Computed values

When Cd4HgS4Se in R3m is calculated with DFT-PBEsol, the calculated lowest direct band-gap energy E_dir is 0.361 eV.
When Ga2Sc2AlN5 in R3m, No. 160 (pressure: 12 GPa) is calculated with GW (G0W0@HSE06), the calculated lowest direct band-gap energy E_dir is 2.773 eV.
We ran r2SCAN+D3(BJ) on SrNa6F8 in R-3, No. 148 (at the lattice parameters of SrAg6F8) and found that its calculated lowest direct band-gap energy E_dir is 6.022 eV.
We ran BLYP on Mg3ZnO4 in Pmmm (at 4 GPa) and found that its calculated lowest direct band-gap energy E_dir is 3.406 eV.